DFT results

With rev-vdW-DF2, we obtain for ordered SnZnTe₀.₇₅Se₁.₂₅ (#35) (Cmm2 order with 42% unlike pairs) (remark: doubtful: a label or description may not fit the structure that was computed) an E − E(Cmm2 order, 58% unlike pairs) of 0.300 meV atom⁻¹.